Computed values

K3NaMo2O8 [C2/c]; r2SCAN meta-GGA; stiffness coefficient c46 3.3 GPa
CsAgV2Cl8 [P-3]; r²SCAN with spin–orbit coupling; μ_orb of V (spins ∥ c) -0.030 μB; m_orb(V) for M ∥ a -0.029 μB